{"compound": "C10H12IN5O3", "space_group": "P2_1, no. 4", "method": "r2SCAN+rVV10", "volume [Å^3/atom]": 9.4}